1. CaCoRu2B2 (Cmmm), double counting: fixed, kelvin: 600: r2SCAN+DMFT at 600 K with a fixed double counting relative DMFT spectral weight of the magnetic ions at the poorer gap edge (taken as 0 for no gap or a gap set by a wide band) 0.00 %